Compound & Symmetry & System & Theory & Calculated energy band gap [eV] & experiment \\
\hline
BeCu2Br3Cl & Cm, monoclinic & - & GGA-PBEsol & 1.9 & - \\
HgCdZn6Se8 & P-42m & - & HSE12s & 2.0 & - \\
tetragonal BaWO4 & - & started as I41/a & HSE & 6.3 & - \\
Cr4Ru & I4/m & -1% biaxial strain in the (001) plane & HSE & 0.0 & - \\
ordered Sn1.5Si0.5C3 & R3m, rhombohedral & - & HSE & 0.0 & - \\
Ta8Cu & I4/mmm, tetragonal & - & r²SCAN & 0.0 & - \\
Co3Si & Pm-3m, cubic & +1.5% biaxial strain in the (111) plane & HSE & 0.0 & unstrained Co3Si (phase not stated): band gap 0 eV (metallic, no gap) \\
rock-salt MgSe & - & at 4.5 GPa & HSE & 2.8 & MgSe (zincblende, F-43m) at ambient pressure: band gap 4.0 eV \\
Ga3P2As & Pmn21 & on the lattice of Al3P2As & LDA & 1.2 & - \\
Hf3SnO8 & I-42m, tetragonal & +3.6% biaxial strain in the (001) plane & DD-RSH-CAM & 6.0 & - \\
PdPtAgS3 & C2/m, monoclinic & - & r²SCAN+SOC & 0.5 & - \\
ScZrCuZn & P4mm, tetragonal & - & r²SCAN & 0.0 & - \\